beta-Si3N4, vacancy on the silicon sublattice paired with a vacancy on the nitrogen sublattice, N site with Si coordination number 3 and average bond distance 1.73 Å, supercell moment 0 μB for charge -1, 1 μB for charge -2, metastable atomic arrangement for charge -1 by HSE06 + one-dimensional multiphonon theory (remark: a lower electronic state was found; one charge is never the lowest (negative U); near or past the s-wave limit, so it only shows fast capture; such values missed their lab check badly, and real capture can be far faster) → direct multiphonon hole capture cross-section at room temperature, charge state -2 6.2e-14 cm², direct multiphonon hole capture cross-section at 150 K, charge state -2 1.2e-13 cm², direct multiphonon hole capture cross-section at 450 K, charge state -2 4.5e-14 cm², hole capture coefficient Cp at room temperature by direct multiphonon capture, initial charge state -2 7.2e-07 cm³/s, apparent activation energy Eσ for hole capture at charge -2, from the cross-section near 300 K -0.02 eV
Ga1 In1 O4 Zn1 [P2/m], vacancy on the oxygen sublattice paired with silicon substituting for gallium, cation-ordered structure, O site coordinated by 2 Ga + 2 Zn, average distance 1.99 Å, total magnetic moment 1 μB for q = +2 and 0 μB for q = +1, metastable configuration for q = +2 by HSE06 + one-dimensional multiphonon theory (remark: one charge is never the lowest (negative U); the pair isn't bound at some charges; from an extrapolated curve; near or past the s-wave limit, so it only shows fast capture; such values missed their lab check badly, and real capture can be far faster) → direct MPE electron capture cross section at room temperature (initial charge +2) 5e-12 cm², direct MPE electron capture cross section at 150 K (initial charge +2) 9.6e-12 cm², direct MPE electron capture cross section at 450 K (initial charge +2) 3.2e-12 cm², direct multiphonon rate coefficient for electron capture at room temperature into the defect with initial charge q = +2 0.00012 cm³/s, Eσ for electron capture near 300 K, initial charge state q = +2 -0.03 eV
beta-Ga2O3, arsenic substituting for oxygen, O site with Ga coordination number 3 and average bond distance 1.87 Å, supercell moment 1 μB for charge +2, 0 μB for charge +1, metastable atomic arrangement for charge +2 by HSE06 + one-dimensional multiphonon theory (remark: one charge is never the lowest (negative U); the carrier changes its orbital on the way; other routes probably dominate; depends on where the coupling is taken; such values missed their lab check badly, and real capture can be far faster) → direct MPE electron capture cross section at room temperature (initial charge +2) 5.9e-21 cm², direct MPE electron capture cross section at 150 K (initial charge +2) 2.2e-22 cm², direct MPE electron capture cross section at 450 K (initial charge +2) 7.9e-20 cm², direct multiphonon rate coefficient for electron capture at room temperature into the defect with initial charge q = +2 1.3e-13 cm³/s, Eσ for electron capture near 300 K, initial charge state q = +2 0.16 eV
Al1 N1, vacancy on the nitrogen sublattice, M_tot = 0 μ_B at q = -1, M_tot = 1 μ_B at q = -2 by HISS + one-dimensional multiphonon theory with HSE06 coupling (remark: the spin is unsure; a lower electronic state was found; the carrier changes its orbital on the way; from an extrapolated curve; depends on where the coupling is taken; such values missed their lab check badly, and real capture can be far faster) → direct MPE electron capture cross section at room temperature (initial charge -1) 2.2e-19 cm²
wurtzite GaN [P63mc], Ge on Ga's site next to interstitial H, net spin 0 μB at charge +2 and 1 μB at charge +1, in a metastable form at charge +2 by HISS + one-dimensional multiphonon theory with HSE06 coupling (remark: one charge is never the lowest (negative U); the pair isn't bound at some charges; from an extrapolated curve; such values missed their lab check badly, and real capture can be far faster) → direct MPE electron capture cross section at room temperature (initial charge +2) 4.3e-14 cm²
4H-SiC [P63mc], W on Si's site, on the quasi-cubic site of Si, net spin 0 μB at charge +2 and 1 μB at charge +1 by HSE06 + one-dimensional multiphonon theory (remark: other routes probably dominate; such values missed their lab check badly, and real capture can be far faster) → direct multiphonon hole capture cross-section at room temperature, charge state +1 1.4e-21 cm², direct multiphonon hole capture cross-section at 150 K, charge state +1 1.9e-22 cm², direct multiphonon hole capture cross-section at 450 K, charge state +1 5.2e-21 cm², hole capture coefficient Cp at room temperature by direct multiphonon capture, initial charge state +1 1.3e-14 cm³/s, apparent activation energy Eσ for hole capture at charge +1, from the cross-section near 300 K 0.08 eV
alpha-Al2O3, phosphorus substituting for aluminum, M_tot = 1 μ_B at q = -1, M_tot = 0 μ_B at q = -2 by r2SCAN + one-dimensional multiphonon theory with HSE06 coupling (remark: such values missed their lab check badly, and real capture can be far faster) → direct MPE electron capture cross section at room temperature (initial charge -1) 6.5e-18 cm²
Si, gold on a lattice site paired with aluminum on a lattice site, M_tot = 1 μ_B at q = +1, M_tot = 2 μ_B at q = 0 by r2SCAN + one-dimensional multiphonon theory with HSE06 coupling (remark: the spin is unsure; the carrier changes its orbital on the way; depends on the cell's size; from an extrapolated curve; such values missed their lab check badly, and real capture can be far faster) → direct multiphonon hole capture cross-section at room temperature, charge state 0 2.1e-14 cm²
monoclinic ZrO2, tungsten substituting for zirconium, M_tot = 0 μ_B at q = +2, M_tot = 1 μ_B at q = +1 by HSE06 + one-dimensional multiphonon theory (remark: other routes probably dominate; such values missed their lab check badly, and real capture can be far faster) → direct MPE electron capture cross section at room temperature (initial charge +2) 5e-18 cm², direct MPE electron capture cross section at 150 K (initial charge +2) 3.5e-18 cm², direct MPE electron capture cross section at 450 K (initial charge +2) 1.3e-17 cm², direct multiphonon rate coefficient for electron capture at room temperature into the defect with initial charge q = +2 3.4e-11 cm³/s, Eσ for electron capture near 300 K, initial charge state q = +2 0.04 eV
baddeleyite-type HfO2, vacancy on the oxygen sublattice paired with zirconium substituting for hafnium, O site with Hf coordination number 4 and average bond distance 2.20 Å, supercell moment 1 μB for charge +1, 0 μB for charge 0, metastable atomic arrangement for charge +1 by DD-r2SCAN + one-dimensional multiphonon theory with HSE06 coupling (remark: other routes probably dominate; such values missed their lab check badly, and real capture can be far faster) → direct MPE electron capture cross section at room temperature (initial charge +1) 3.4e-19 cm²
Hf1 O4 Zr1 [Pc], platinum substituting for hafnium, spin-polarized, total moment 0 μB at charge state -2 and 1 μB at charge state -3, not the lowest-energy structure but a metastable one at charge state -3 by r2SCAN + one-dimensional multiphonon theory with HSE06 coupling (remark: one charge is never the lowest (negative U); such values missed their lab check badly, and real capture can be far faster) → direct MPE electron capture cross section at room temperature (initial charge -2) 6.5e-20 cm²
diamond-cubic Ge [Fd-3m], interstitial H, net spin 1 μB at charge 0 and 0 μB at charge -1, in a metastable form at charge 0 by DD-r2SCAN + one-dimensional multiphonon theory with HSE06 coupling (remark: one charge is never the lowest (negative U); from an extrapolated curve; near or past the s-wave limit, so it only shows fast capture; such values missed their lab check badly, and real capture can be far faster) → direct multiphonon hole capture cross-section at room temperature, charge state -1 2e-13 cm²
alpha-quartz SiO2, silver in an interstitial position, spin-polarized, total moment 1 μB at charge state 0 and 0 μB at charge state -1, not the lowest-energy structure but a metastable one at charge state -1 by HISS + one-dimensional multiphonon theory with HSE06 coupling (remark: one charge is never the lowest (negative U); near or past the s-wave limit, so it only shows fast capture; such values missed their lab check badly, and real capture can be far faster) → direct MPE electron capture cross section at room temperature (initial charge 0) 2.1e-14 cm²
cubic diamond (C), iron on a lattice site, M_tot = 0 μ_B at q = 0, M_tot = 1 μ_B at q = -1 by HSE06 + one-dimensional multiphonon theory (remark: the carrier changes its orbital on the way; from an extrapolated curve; other routes probably dominate; such values missed their lab check badly, and real capture can be far faster) → direct MPE electron capture cross section at room temperature (initial charge 0) 4.9e-23 cm², direct MPE electron capture cross section at 150 K (initial charge 0) 1e-23 cm², direct MPE electron capture cross section at 450 K (initial charge 0) 4e-22 cm², direct multiphonon rate coefficient for electron capture at room temperature into the defect with initial charge q = 0 8.2e-16 cm³/s, Eσ for electron capture near 300 K, initial charge state q = 0 0.11 eV
HfSiO4 [I41/amd], P on Si's site, net spin 0 μB at charge -1 and 1 μB at charge -2 by DD-r2SCAN + one-dimensional multiphonon theory with HSE06 coupling (remark: it has rearranged away from the named sites; one charge is never the lowest (negative U); from an extrapolated curve; the repulsion is overstated; such values missed their lab check badly, and real capture can be far faster) → direct MPE electron capture cross section at room temperature (initial charge -1) 1.6e-24 cm²